Computed values

Formula; Symmetry; Case; Theory; Result
RbVCrO₆; Imma; P = 2 GPa; LDA; "maximum distance from O to its first-shell neighbors 1.822 Å; ΔV/V_0 -1.398 %"
ordered Si₀.₅Ge₀.₅O₂; Cmmm; uniaxial strain ∥ [001]: -1.5%; PBE; "maximum distance from O to its first-shell neighbors 1.967 Å; average lateral strain 0.522 %"
Y2TaNbO8; C2; +1.5% uniaxial strain along [001]; PBEsol; "maximum distance from O to its first-shell neighbors 1.938 Å; average lateral strain -0.437 %"
LuGa₂AlO₆; Cm; -1.5% equibiaxial strain in (001); PBE; "maximum distance from O to its first-shell neighbors 2.225 Å; out-of-plane strain ε_⊥ for the (001) orientation 0.885 %"